Computed values

r²SCAN with HSE06 band edges run on cotunnite-type calcium hydride (space group Pnma), substitutional Na on the Ca site, in the growth limit that most favours this defect finished: ΔEf(q = +1) with the Fermi energy at the VBM = 0.85 eV, ΔEf(q = -1) with the Fermi energy at the VBM = 3.64 eV
r²SCAN+U+rVV10 run on (001)-oriented titanium(III) oxychloride surface (space group Pmmn), outermost layer Cl, subsurface Ti, from the bulk band edges finished: VBM depth below vacuum = 6.14 eV